Simulation summary

| Crystal | Space group | Case | Method | Remark | Result |
|---|---|---|---|---|---|
| NbSn3S2Se6 | P2/m, monoclinic | -1.5% [001] uniaxial strain | hybrid DFT (HSE06) | - | density of states within about 0.4 eV of the Fermi level 0.125 states/eV per atom |
| TiMo2TaS8 | P-6m2 | +1.6% uniaxial strain along [1-100] | WC | - | density of states within about 0.4 eV of the Fermi level 0.303 states/eV per atom |
| BaCa2Ag3O6 | C2/m, monoclinic | - | SOGGA | - | density of states within about 0.4 eV of the Fermi level 0.165 states/eV per atom |
| ScHf3C2Te2 | P3m1, trigonal | - | MS2 | - | density of states within about 0.4 eV of the Fermi level 0.319 states/eV per atom |
| LaY2O4 | Cmcm, orthorhombic | +1.5% equibiaxial strain in (001), other strain components zero | hybrid DFT (HSE06) | doubtful: the average over energy may be far from the value at the Fermi level itself, and can even change the other way | density of states within about 0.4 eV of the Fermi level 0.143 states/eV per atom |
| Sn6Ge7Pb3 | Pm, monoclinic | - | vdW-DF-C09 | - | density of states within about 0.4 eV of the Fermi level 0.199 states/eV per atom |
| Cu5In2 | Cccm | - | DFT-PBEsol | - | density of states within about 0.4 eV of the Fermi level 0.316 states/eV per atom |
| Ti2TaMo5 | P4_2/mmc, tetragonal | - | DFT-PBEsol | - | density of states within about 0.4 eV of the Fermi level 1.016 states/eV per atom |
| Mo3VS8 | P-6m2, hexagonal | at p = 1.5 GPa | DFT (LDA) | - | density of states within about 0.4 eV of the Fermi level 0.228 states/eV per atom; largest spin moment on one atom 0.000 μB |
| Ti4Ru2Fe4Ir2Zn3Ga | Fmm2, orthorhombic | - | DFT (r2SCAN) | doubtful | density of states within about 0.4 eV of the Fermi level 0.663 states/eV per atom; spin polarisation near the Fermi level -42.54 %; largest spin moment on one atom 2.418 μB |
| SnPt2MoTe8 | P2/m, monoclinic | - | r2SCAN+rVV10 | - | density of states within about 0.4 eV of the Fermi level 0.493 states/eV per atom |
| Al2B5N4Sb3 | R3m | - | r2SCAN+rVV10 | - | density of states within about 0.4 eV of the Fermi level 0.206 states/eV per atom |
| C10H4Bi2S2 | P2_1/c, monoclinic | +2% (001) biaxial strain | PBEsol+D3(BJ) | - | density of states within about 0.4 eV of the Fermi level 0.102 states/eV per atom |
| La4CuO7 | C2/m, monoclinic | - | DFT-PBEsol | - | density of states within about 0.4 eV of the Fermi level 0.062 states/eV per atom |
| ordered FeIn0.5Ga1.5Se4 | C2, monoclinic | nonmagnetic calculation | WC | - | density of states within about 0.4 eV of the Fermi level 0.959 states/eV per atom |
| ordered Mg0.25Cd0.75Se | P2_1/m, monoclinic | keeping the MgCd3S4 lattice | DFT-PBEsol | - | density of states within about 0.4 eV of the Fermi level 0.185 states/eV per atom |